Calculated properties

compound; space group; system; method; remark; substitution energy [eV]
MgBiO3 (magnesium bismuth oxide); R3, no. 146; Be atom occupying a Mg lattice site (site 1 of 2), 1 out of 8; DFT-LDA; doubtful: it includes the strain energy of another functional's geometry; 2.13
perovskite YGaO3; -; Cd atom occupying an Y lattice site, 1 out of 8; DFT-LDA; doubtful: it includes the strain energy of another functional's geometry; 8.66
hexagonal WSi2; P6222; Al substituting for W, 1 in 9; r2SCAN meta-GGA; -; 3.06
intermetallic MgIrCoAl; F-43m, no. 216; Zn atom occupying a Co lattice site, 1 out of 8; optB86b-vdW; doubtful: it includes the strain energy of another functional's geometry; -0.01
Na10SrSn12; I-43m; K substituting for Na (4-fold site), 1 in 20; r2SCAN+SOC; doubtful: it includes the strain energy of another functional's geometry; -0.07
Mg3Pb5S8 (magnesium lead sulfide); Amm2, no. 38; Be atom occupying a Mg lattice site (site 1 of 2), 1 out of 6; mBEEF; doubtful: it includes the strain energy of another functional's geometry; 1.58
La2MoO6; P21/c; V substituting for Mo, 1 in 4; DFT (PBEsol); -; 0.82
Ag2ZnF5 (silver zinc fluoride); Cc, no. 9; In atom occupying a Zn lattice site, 1 out of 4; GAM; doubtful: it includes the strain energy of another functional's geometry; -2.42
Ca3BPO3; P63/mmc; Ge substituting for B, 1 in 6; DFT (PBEsol); -; 4.21
intermetallic Sc4RhPd2Ga; R-3m, no. 166; Cu atom occupying a Pd lattice site, 1 out of 8; MACE-MPA-0 (machine-learned potential); -; 1.15
intermetallic Mg6IrZn; I4/mmm, no. 139; Cd atom occupying a Zn lattice site, 1 out of 9; SevenNet-l3i5 (machine-learned potential); doubtful: it relaxed to a cell whose proportions differ from the given one's by over 8%; -0.03
Mo3B2 (molybdenum boride); P4/mbm, no. 127; Cr atom occupying a Mo lattice site (12-fold site), 1 out of 18; HSE06 hybrid DFT; doubtful: it includes the strain energy of another functional's geometry; 0.75
CdZn2S3; Cm; Ag substituting for Cd (site 2 of 2), 1 in 6; DFT (PBEsol); -; 1.82
intermetallic Mg4La2PdAu; Amm2, no. 38; Ni atom occupying an Au lattice site, 1 out of 4; r2SCAN+rVV10; -; 1.27
ordered Ta2W2.5Mo0.5; P4/mmm, no. 123; Hf atom occupying a Ta lattice site (site 1 of 2), 1 out of 16; MACE-MPA-0 (machine-learned potential); -; 0.71
A15 Zr3Au; Pm-3n, no. 223; Cu atom occupying an Au lattice site, 1 out of 8; r2SCAN meta-GGA; -; 1.67
Ba2Zn2PAsO; Cm, no. 8; Hg atom occupying a Zn lattice site (site 2 of 2), 1 out of 8; DFT (PBEsol); -; 1.05
MgMn2Pd5; C2/m; Ag substituting for Pd (next to 2 Mg, 4 Mn and 6 Pd), 1 in 20; r2SCAN meta-GGA; -; 0.76
Ti5VC3N3; Pm, no. 6; Cl atom occupying a N lattice site (next to 5 Ti and 1 V), 1 out of 6; HSE06 hybrid DFT; -; 3.23
hexagonal mercuric oxide; -; Bi atom occupying a Hg lattice site, 1 out of 12; DFT-LDA; -; -1.30
CaPt3B; P-6m2; Ga substituting for B, 1 in 6; DFT-LDA; doubtful: it includes the strain energy of another functional's geometry; 0.10
Nb2Mo3N5 (niobium molybdenum nitride); P-6m2, no. 187; S atom occupying a N lattice site (site 3 of 3), 1 out of 20; MACE-MPA-0 (machine-learned potential); -; 1.14
In2GaAs2Sb; P1, no. 1; Zn atom occupying a Ga lattice site (next to 3 As and 1 Sb), 1 out of 6; r2SCAN+rVV10+SOC; doubtful: it includes the strain energy of another functional's geometry; 0.42
In5GaAs2Sb4; Cm; Ti substituting for In (site 2 of 5), 1 in 15; vdW-DF; doubtful: it includes the strain energy of another functional's geometry; 0.42